{"compound": "Ta at the Ir(111)/TiN(111) coincidence interface with N-terminated TiN", "system": "most favorable segregation site, 1 solute per 1.02 nm², supercell with 16:13 surface cells, rotation angle 13.9°, in-plane strains in TiN of 0.8% and 0.8%", "method": "r2SCAN meta-GGA", "remark": "an idealized interface, with no sites tried inside the TiN", "distance from the Ta solute to the nearest N atom [Å]": 2.10, "distance from the Ta solute to the nearest Ir atom [Å]": 2.62, "Bader charge of the Ta solute [e]": 2.02, "atomic magnetic moment of the Ta solute, Hirshfeld partitioning [μ_B]": 0.00, "Voronoi polyhedral volume of the Ta solute atom [Å3]": 13.5}